DFT results

Task: estimate the r²SCAN result for the (1-11) facet of Mg3AuAl4(HPO4)4(PO4)4·8H2O [P1] (remark: may be polar).
Answer: surface formation energy 0.56 J/m²

Task: estimate the r²SCAN result for the neutral v(Zn) defect in Zn2AlO2N [Cmc21] (μ_Zn at the Zn-rich limit).
Answer: energy of formation 5.08 eV

Q: What does r²SCAN give for Pt6CuGa [Fm-3m]?
A: The atomic volume is 14.7 Å³/atom.

Task: estimate the GGA-PBEsol result for W [Pm-3n].
Answer: magnetization M 0.00 μ_B/atom

Task: estimate the r²SCAN result for Zr4NiP [P4/nbm].
Answer: shear modulus 38 GPa and E 103 GPa

Q: What does r²SCAN give for ordered Mg0.5Hg0.25Cd0.25Se [I-42m]?
A: The r2SCAN-calculated ε_inf is 5.85.

Task: estimate the GGA-PBEsol result for Fe4Co5 [I4/mmm] (remark: 60% if the elements aren't told apart).
Answer: largest {hkl} Wulff area fraction 32 %

Q: What does G0W0 with spin-orbit coupling give for BaSn3S4 [Pm]?
A: The computed bandgap energy is 1.44 eV.

Task: estimate the r²SCAN result for the (210) facet of epsilon-Ti2N [P42/mnm] (slab: large).
Answer: F adsorption energy (r2SCAN) -3.098 eV

Task: estimate the r²SCAN result for the (210) surface of HoRh2 [Fd-3m].
Answer: surface formation energy 2.00 J/m²

Q: What does r²SCAN give for Sr2SiS4 [P21]?
A: The atomic volume is 24.8 Å³/atom.

Task: estimate the r2SCAN+rVV10 result for ordered Hg0.5Cd0.5Se [P-4m2].
Answer: volumetric mass density 6.81 g/cm3, formation energy with respect to competing phases 17 meV atom⁻¹ and E_coh 2.34 eV per atom